Computed values

When In1 S2 Sb1 Se1 (No. 11) is calculated with rVV10, the calculated bandgap energy is 0.89 eV.
When the (001) cobalt diselenide surface (No. 227) (7.2-Å-thick slab) is calculated with PBEsol, the work function Φ is 5.03 eV.